We ran DFT-r2SCAN on HgZnO2 (I-42d) and found that its formation energy is -0.92 eV per atom.
When C18H10Ca2CuO14 (P-1) is calculated with r2SCAN+rVV10 and HSE06, the electronic permittivity is 2.88, the ionic permittivity is 3.57, the refractive index is 1.70, the birefringence is 0.274, the reflectance below the gap is 0.067 and the electronic polarisability is 41.8 Å³ per formula unit.
We ran DFT-r2SCAN on Ti2Pt2AlSb (I-42d) and found that its mean on site force constant (Ti) is 174 N/m, its mean on site force constant (Pt) is 199 N/m, its mean on site force constant (Al) is 136 N/m and its mean on site force constant (Sb) is 188 N/m.
We ran r2SCAN+rVV10 on wurtzite InSb (at T = 300 K) and found that its cubic forces at classical thermal displacements percent of harmonic is 19, its four phonon percent of heat carrying phonons scattering is 27 and its tunnelling percent of conductivity is 0.00.
When Hf4BiAsP2 (P-6m2) is calculated with DFT-r2SCAN, the plasma energy is 2.5 eV, the root mean square Fermi speed is 0.46 ×10⁶ m/s, the states of both spins at Fermi level is 0.22 per eV per atom, the electron phonon coupling lambda is 0.19, the transport electron phonon coupling is 0.21 and the phonon energy below which half of the transport coupling lies is 14 meV.
When Ba3Sr3As4P2 (P-62m) is calculated with r2SCAN+rVV10 and r2SCAN, the elastic constant (C11) is 68.4 GPa, the elastic constant (C12) is 29.9 GPa, the elastic constant (C13) is 28.1 GPa, the elastic constant (C33) is 72.7 GPa and the elastic constant (C44) is 28.1 GPa.
We ran DFT-r2SCAN on Ag2PdCr2S6 (C2/m) (at 300 K) and found that its lattice thermal conductivity (a) is 6.1 W/(m K), its lattice thermal conductivity (b) is 5.6 W/(m K) and its lattice thermal conductivity (c) is 4.5 W/(m K).
We ran DFT-r2SCAN on Ca2GeSiN4 (I-4) (remark: signs depend on the cell's orientation) and found that its piezoelectric strain coefficient (d14) is 5.2 pC/N, its piezoelectric strain coefficient (d15) is 0.9 pC/N, its piezoelectric strain coefficient (d31) is 0.5 pC/N and its piezoelectric strain coefficient (d36) is 87.3 pC/N.